Computed values

compound  case  theory  remark  indium-115 isotropic HFC constant [MHz]  ¹¹⁵In dipolar hyperfine coupling T (A∥ = A_iso + 2T) [MHz]
c-In2O3  Be_In, charge 0, spin 1/2, on the In site with 6 O at a mean 2.19 Å, about C1 symmetry, nucleus: In with 6 O at 2.11 to 2.25 Å, 2.25 Å from the atom with the most spin  DFT-HSE06  a lower, rearranged state exists; the isotropic part lacks core polarization  -62.6  -2.31